Simulation summary

According to HSE, Ca$_2$Cu$_4$Te$_3$Se [Cm] has an electron band mass of 0.19 mₑ.